Crystal	Space group	System	Functional	Remark	Result
beta-strontium imide	-	-	r²SCAN+rVV10	with most of the surface rearranged	elongation of the equilibrium shape 1.43; flatness of the equilibrium shape 1.051; share of the equilibrium shape on its main form of face 75 %; mean surface energy of the equilibrium shape 0.43 J/m²; formation energy of a 5 nm particle -0.816 eV per atom; sphericity of the equilibrium shape 0.79
Fe5Ni4	I4/mmm	(301) surface plane	r²SCAN	-	surface energy 2.23 J/m2
AgS2	Pa-3	(100) surface plane	r²SCAN	-	work function 5.31 eV
CdAlBiTe	R3m	-	G₀W₀@r²SCAN	-	computed band gap by G0W0 0.79 eV